TiBr4 + CH3CH2OH → Ti(CH3CH2O)Br3 + HBr protolysis transition state in the gas phase, S = 0 pathway / ωB97X-D3(BJ) / bond-breaking Ti···Br distance: 2.89 Å / MBO of the breaking Ti–Br bond: 0.45 / bond-breaking H···O distance: 1.32 Å / MBO of the breaking H–O bond: 0.27 / forming Ti–O bond length: 1.86 Å / Mayer bond order between the bond-forming Ti and O atoms: 0.81
pre-reaction complex of the gas-phase protolysis Ti(OH)3Br + H2O → Ti(OH)4 + HBr, S = 0 / ωB97X-D3(BJ) / interatomic distance R(Ti-Br) for the bond cleaved during the reaction: 2.43 Å / Ti-Br Mayer bond order (bond broken by the reaction): 0.89 / interatomic distance R(H-O) for the bond cleaved during the reaction: 0.97 Å / H-O Mayer bond order (bond broken by the reaction): 0.95 / distance between the Ti and O atoms that become bonded in the reaction: 2.39 Å / MBO of the Ti–O bond that forms in the reaction: 0.30